Simulation summary

Crystal; Case; Method; Remark; Vacancy binding energy, E_b, with a neighbouring Ni vacancy (positive if attractive) [eV]; Migration energy for exchange with a neighbouring Ni vacancy [eV]
Si on Ni's site in amorphous Ni50Ta50; mean over sites; PBEsol on r2SCAN geometries; "not checked against measurements; a learned potential made the glass; only 2 sites gave a value; sites were chosen for an easy hop of the host's atom"; -0.03; 1.46